Computed values

We ran rev-vdW-DF2//r2SCAN+rVV10 on F/Ru(10-10) with 6.5 F atoms nm⁻² adsorbed on the originally clean surface (0.92 nm² cell) (remark: its electronic state is in doubt; r2SCAN+rVV10 missed its lab check on level shifts; r2SCAN+rVV10's magnetism here may be an artefact) and found that its work function Φ is 6.50 eV and its work function change relative to the unmodified surface is 1.49 eV.